First-principles data

Task: estimate the DFT (r2SCAN) result for a (100) slab of KY2CuS4 (space group Cmcm) (outermost layer KY2CuS4, subsurface KY2CuS4).
Answer: outward shift δz of outer K atoms with respect to mid-slab 0.13 Å, outward shift δz of outer Cu atoms with respect to mid-slab -0.35 Å and outward shift δz of outer Y atoms with respect to mid-slab -0.28 Å

Q: What does r²SCAN+rVV10 give for the (100) surface of C24H32CuN4O6 (space group P-1) (ending in H (out of CH3) over H (out of CH2), CH (out of CH2), H, CO, CH2 (out of CH3) and H)?
A: The outward shift δz of outer H atoms with respect to mid-slab is 0.00 Å.

Task: estimate the DFT (r2SCAN) result for a (101) slab of stannite Cu2ZnSnS4 (outermost layer a half-occupied layer of Zn, subsurface S).
Answer: outward shift δz of outer Zn atoms with respect to mid-slab -1.11 Å

Task: estimate the r²SCAN+rVV10 result for a (013) slab of DySBr (space group Pmmn) (outermost layer Br, subsurface Dy, Br, 2 S, Dy and Br).
Answer: outward shift δz of outer Br atoms with respect to mid-slab 0.02 Å

Task: estimate the DFT (r2SCAN) result for a (10-10) slab of BaPt (space group P6_3/mmc) (outermost layer Ba, subsurface 2 Pt).
Answer: outward shift δz of outer Ba atoms with respect to mid-slab -0.07 Å

Q: What does DFT (r2SCAN) give for a (110) slab of Pt3Ge (space group I4/mcm) (outermost layer a half-occupied layer of Pt, subsurface Pt)?
A: The outward shift δz of outer Pt atoms with respect to mid-slab is -0.43 Å.

Q: What does DFT (r2SCAN) give for the (001) surface of Y3Si (space group Pnma) (ending in Si over Y)?
A: The outward shift δz of outer Si atoms with respect to mid-slab is -0.50 Å.

Task: estimate the DFT (r2SCAN) result for a (101) slab of BaAl2Si2 (space group I4/mmm) (outermost layer Si, subsurface Al).
Answer: outward shift δz of outer Si atoms with respect to mid-slab -0.07 Å

Task: estimate the DFT (r2SCAN) result for a (100) slab of güggenite (Cu2MgO3) (outermost layer Cu2MgO3, subsurface Cu2MgO3).
Answer: outward shift δz of outer Cu atoms with respect to mid-slab -0.02 Å, outward shift δz of outer O atoms with respect to mid-slab 0.01 Å and outward shift δz of outer Mg atoms with respect to mid-slab -0.03 Å

Q: What does DFT (r2SCAN) give for a (001) slab of HfAu3 (space group Pmmn) (outermost layer 2 Au, subsurface HfAu)?
A: The outward shift δz of outer Au atoms with respect to mid-slab is -0.06 Å.

Task: estimate the DFT (r2SCAN) result for a (01-12) slab of GaAl7O12 (space group R-3) (outermost layer a half-occupied layer of O, subsurface 4 O and 4 Al).
Answer: outward shift δz of outer O atoms with respect to mid-slab 0.00 Å

Task: estimate the r²SCAN+rVV10 result for a (110) slab of KNH2 (space group P2_1/m) (outermost layer H, subsurface H and KN).
Answer: outward shift δz of outer H atoms with respect to mid-slab 0.31 Å

Task: estimate the DFT (r2SCAN) result for a (010) slab of Y2Ti3Si4 (space group P2_1/c) (outermost layer YTi, subsurface Si).
Answer: outward shift δz of outer Y atoms with respect to mid-slab -0.01 Å and outward shift δz of outer Ti atoms with respect to mid-slab -0.20 Å

Task: estimate the DFT (r2SCAN) result for a (101) slab of CaCo2As2 (space group I4/mmm) (outermost layer a half-occupied layer of Ca, subsurface Co).
Answer: outward shift δz of outer Ca atoms with respect to mid-slab -0.27 Å

Q: What does DFT (r2SCAN) give for a (010) slab of BaNbF7 (space group P2_1/m) (outermost layer F, subsurface F and BaNbF3)?
A: The outward shift δz of outer F atoms with respect to mid-slab is 0.07 Å.

Q: What does DFT (r2SCAN) give for a (0001) slab of GaGeO3 (space group P-31m) (outermost layer Ge, subsurface 3 O)?
A: The outward shift δz of outer Ge atoms with respect to mid-slab is 0.04 Å.